{"formula": "TiNbGe₂", "sg": "#65", "case": "at 2.5 GPa", "xc": "DFT (PBE)", "volume per atom [Å^3/atom]": 16.3}
{"formula": "NbMoPt₆", "sg": "#187", "case": "+1% uniaxial strain along [0001]", "xc": "optB88-vdW", "volume per atom [Å^3/atom]": 15.9}